First-principles data

According to GGA-PBEsol, Ag2NiSn (space group F-43m) has a density of states within about 0.2 eV of the Fermi level of 0.417 states/eV per atom and a mean Fermi velocity of 8.015 10⁵ m/s.
At the HSE06 hybrid DFT level, cubic BaTiO3 (space group Pm-3m) shows a computed band gap of 3.14 eV. Measurements on it find a band gap of 3.41 eV (thermal gap from high-temperature equilibrium conductivity (above 600 C), conductivity minimum vs PO2).